DFT results

Ag2 O3 Tl1 [C2/m, #12] was studied in DFT (r2SCAN), where its net spin moment equals 0.00 Bohr magnetons per atom.

aluminum orthophosphate [Fddd, #70] was studied in DFT (r2SCAN), where its net spin moment equals 0.00 Bohr magnetons per atom.

Fe3 Ge1 Te1 [P-6m2, #187] was studied in DFT (r2SCAN), where its net spin moment equals 1.58 Bohr magnetons per atom.

Au1 Ir1 Ti2 [Fm-3m, #225] was studied in DFT (r2SCAN), where its net spin moment equals 0.00 Bohr magnetons per atom.

Within r2SCANh, Ba2HfSnO6 [Fm-3m] is found to have a net spin moment of 0.00 Bohr magnetons per atom.

Within DFT (PBE), strontium monobromide [Fm-3m, #225] is found to have a net spin moment of 0.00 Bohr magnetons per atom.

Li1 Sb1 Sr1 [Pnma, #62] was studied in r2SCANh, where its net spin moment equals 0.00 Bohr magnetons per atom.

L12 Fe3Ga [Pm-3m, #221] was studied in DFT (r2SCAN), where its net spin moment equals 1.82 Bohr magnetons per atom.

Ag3 Fe1 O9 Rh1 Sc3 [P3m1, #156] was studied in r2SCAN+U (remark: the magnetic order is undecided), where its net spin moment equals 0.10 Bohr magnetons per atom.

Within DFT (r2SCAN), Hf3TiGe2 [P42/mmc] is found to have a net spin moment of 0.00 Bohr magnetons per atom.

Cl3 F1 Pb2 [P42/mcm, #132] was studied in hybrid DFT (HSE06), where its net spin moment equals 0.00 Bohr magnetons per atom.

Within r2SCAN+rVV10, LaOS [Cmce] is found to have a net spin moment of 0.00 Bohr magnetons per atom.

Within DFT (PBE), BeF2 [I4132] is found to have a net spin moment of 0.00 Bohr magnetons per atom.

Ba1 Sn2 [I41/amd, #141] was studied in DFT-LDA, where its net spin moment equals 0.00 Bohr magnetons per atom.

Within DFT (r2SCAN), NaFeCr4Se8 [F-43m] is found to have a net spin moment of 0.50 Bohr magnetons per atom.

Within DFT (r2SCAN), As2 Na4 O3 Si2 [P321, #150] is found to have a net spin moment of 0.00 Bohr magnetons per atom.